First-principles data

[r²SCAN+U] NiZr(BO3)2 (space group R-3): volumetric mass density = 4.55 g/cm3, ΔE vs. competing phases = 13 meV per atom
[r²SCAN] cesium zinc fluoride (CsZnF4) (space group #15): volumetric mass density = 4.64 g/cm3, ΔE vs. competing phases = 17 meV per atom, cohesive energy of the solid = 3.31 eV per atom
[r²SCAN] silver germanide (AgGe63) (space group #215): volumetric mass density = 5.30 g/cm3, ΔE vs. competing phases = 31 meV per atom, cohesive energy of the solid = 3.83 eV per atom, density of states at the Fermi level = 0.16 per eV per atom
[r²SCAN] intermetallic Sr3Ag3In8 (space group #71): volumetric mass density = 6.91 g/cm3, ΔE vs. competing phases = 12 meV per atom, cohesive energy of the solid = 2.79 eV per atom, density of states at the Fermi level = 0.28 per eV per atom
[r²SCAN] lanthanum zinc oxide (La4Zn3O9) (space group #62): volumetric mass density = 6.68 g/cm3, ΔE vs. competing phases = 55 meV per atom, cohesive energy of the solid = 5.72 eV per atom
[r²SCAN] intermetallic YMgCu4 (space group #216): volumetric mass density = 6.62 g/cm3, ΔE vs. competing phases = -36 meV per atom, cohesive energy of the solid = 3.80 eV per atom, density of states at the Fermi level = 0.39 per eV per atom
[r²SCAN+rVV10] copper cadmium gallium sulfide (CuCdGaS3) (space group #9): volumetric mass density = 4.64 g/cm3, ΔE vs. competing phases = 25 meV per atom, cohesive energy of the solid = 3.67 eV per atom
[r²SCAN] intermetallic GdPt4In (space group #216): volumetric mass density = 15.89 g/cm3, ΔE vs. competing phases = 10 meV per atom, cohesive energy of the solid = 5.72 eV per atom, density of states at the Fermi level = 0.55 per eV per atom
[r²SCAN] intermetallic SrCa2Mg (space group #99): volumetric mass density = 1.98 g/cm3, ΔE vs. competing phases = 32 meV per atom, cohesive energy of the solid = 1.94 eV per atom, density of states at the Fermi level = 1.05 per eV per atom
[r²SCAN] Mn6RhPt (space group P4/mmm): volumetric mass density = 9.18 g/cm3, ΔE vs. competing phases = 14 meV per atom, cohesive energy of the solid = 4.20 eV per atom, density of states at the Fermi level = 0.38 per eV per atom
[r²SCAN] magnesium zinc germanide (MgZnGe) (space group #62): volumetric mass density = 5.10 g/cm3, ΔE vs. competing phases = 35 meV per atom, cohesive energy of the solid = 2.50 eV per atom, density of states at the Fermi level = 0.19 per eV per atom
[r²SCAN] intermetallic Gd2GaSn (space group #38): volumetric mass density = 7.91 g/cm3, ΔE vs. competing phases = 11 meV per atom, cohesive energy of the solid = 4.33 eV per atom, density of states at the Fermi level = 0.39 per eV per atom